Simulation summary

Ga$_{2}$InPd$_{8}$ in Immm was studied in rev-vdW-DF2 (remark: doubtful: it includes the strain energy of another functional's geometry), where its heat of formation equals -0.44 eV per atom.
AcCsTe$_{2}$ in R$\bar{3}$m was studied in PET-OMat-S (machine-learned potential), where its heat of formation equals -1.52 eV per atom.
Ag$_{2}$ScO$_{4}$ in I4$_{1}$/a was studied in r2SCAN meta-GGA, where its heat of formation equals -1.41 eV per atom.
Within r2SCAN-L, BiSn$_{2}$SbSe$_{2}$S$_{3}$ in Cm (remark: doubtful: it includes the strain energy of another functional's geometry) is found to have a heat of formation of -0.35 eV per atom.